| compound | case | theory | remark | result |
|---|---|---|---|---|
| bare a-HfO$_{2}$ | ligand transfer O* + Hacnac → O-H* + acnac* (acnac = 4-iminopent-2-en-2-olate), which hands acnac to a top Hf atom (originally bonded to 5 O), 1.19 nm² supercell | r2SCAN+rVV10 | one patch of a glass that a learned potential made | q$_{Bader}$(Hf, reacting atom) at the TS 2.73 e; q$_{Bader}$(H, reacting atom) at the TS 0.60 e; q$_{Bader}$(N, reacting atom) at the TS -1.27 e |
| bare Cu(111) slab | reaction HfCp(NMe2)3 → Hf(C5H5)(NMe2)2* + NMe2* (HfCp(NMe2)3 = (cyclopentadienyl)tris(dimethylamido)hafnium) at a full inhibitor layer of ethanol (bound by EtOH → C2H5O* + ½ H2; 4.7 per nm²), less one molecule per cell,, surface cell area 1.48 nm² | r2SCAN+rVV10 | an unconfirmed saddle; includes a rearrangement of the surface; the inhibitors move aside, over an unknown barrier | q$_{Bader}$ of the reacting Hf atom at the transition state 2.43 e; q$_{Bader}$ of the reacting N atom at the transition state -1.07 e |
| α-cristobalite SiO2(101) with 4.9 single silanols per nm² | reaction O-Hf(NEt2)3* + H2O + H2O → O-Hf(NEt2)2(OH)* + HNEt2 + H2O (co-reactant's ligand exchange; following O-H* + Hf(NEt2)4 → O-Hf(NEt2)3* + HNEt2; the grafted Hf is bonded to one O and one OH of the surface), 1.63 nm² cell | r2SCAN+rVV10 | - | Bader charge of reacting Hf (TS) 2.55 e; Bader charge of reacting N (TS) -1.23 e |
| β-Si3N4(0001) with 6.0 NH2 and 6.0 NH per nm² | reaction N-Hf(C5H5)(NMe2)2* + N2H4 → N-Hf(C5H5)(NMe2)(NHNH2)* + HNMe2 (co-reactant's ligand exchange; following N-H* + HfCp(NMe2)3 → N-Hf(C5H5)(NMe2)2* + HNMe2; the grafted Hf is bonded to one NH of the surface), 1.50 nm² cell | r2SCAN+rVV10 | - | Bader charge of reacting Hf (TS) 2.41 e; Bader charge of reacting H (TS) 0.49 e |
| bare Ru(0001) slab | reaction HfCl4 → HfCl3* + Cl* at a full inhibitor layer of thiophene (bound by thiophene → C4H4S*; 2.5 per nm²), less one molecule per cell,, surface cell area 1.57 nm² | r2SCAN+rVV10 | an unconfirmed saddle | q$_{Bader}$ of the reacting Hf atom at the transition state 2.11 e; q$_{Bader}$ of the reacting Cl atom at the transition state -0.53 e |
| bare W(110) | reaction HfCl4 → HfCl3* + Cl* at a full inhibitor layer of 1-hexene (bound by BuCHCH2 → C6H11* + ½ H2; 3.4 per nm²), less one molecule per cell,, 1.48 nm² cell | r2SCAN+rVV10 | the inhibitors move aside, over an unknown barrier | q$_{Bader}$ of the reacting Hf atom at the transition state 2.07 e; q$_{Bader}$ of the reacting Cl atom at the transition state -0.68 e |
| amorphous Al$_{2}$O$_{3}$ surface with an OH density of 7.2 nm⁻² | reaction O-H* + HfCl4 → O-HfCl3* + HCl at a full inhibitor layer of bis(dimethylamino)dimethylsilane (bound by SiMe2(NMe2)2 + H* → SiC4H12N* + C2H7N; 1.8 per nm²), less one molecule per cell,, surface cell area 1.11 nm² | r2SCAN+rVV10 | one patch of a glass that a learned potential made; the slab has a lower form | q$_{Bader}$ of the reacting Hf atom at the transition state 2.60 e; q$_{Bader}$ of the reacting Cl atom at the transition state -0.30 e |
| (100)-oriented HfF$_{4}$ surface | ligand transfer F* + AlCl(CH3)2 → Cl* + AlF(CH3)2, which hands Cl to a top Hf atom (originally bonded to 6 F), 1.52 nm² supercell | r2SCAN+rVV10 | - | q$_{Bader}$(Hf, reacting atom) at the TS 2.88 e; q$_{Bader}$(F, reacting atom) at the TS -0.85 e; q$_{Bader}$(Al, reacting atom) at the TS 2.41 e; q$_{Bader}$(Cl, reacting atom) at the TS -0.66 e |
| TiN(111) surface with 1 ML of NH at the lattice positions of the next N layer | reaction N-H* + Hf(NMe2)4 → N-Hf(NMe2)3* + HNMe2 (Hf(NMe2)4 = tetrakis(dimethylamido)hafnium), surface cell area 0.93 nm² | r2SCAN+rVV10 | crowded by its periodic images | q$_{Bader}$ of the reacting Hf atom at the transition state 2.46 e |
| clean (001) surface of C54-TiSi$_{2}$ | reaction Hf(NMe2)4 → Hf(NMe2)3* + NMe2* (Hf(NMe2)4 = tetrakis(dimethylamido)hafnium), surface cell area 1.57 nm² | r2SCAN+rVV10 | the slab has a lower form | q$_{Bader}$ of the reacting Hf atom at the transition state 2.14 e; q$_{Bader}$ of the reacting N atom at the transition state -1.21 e |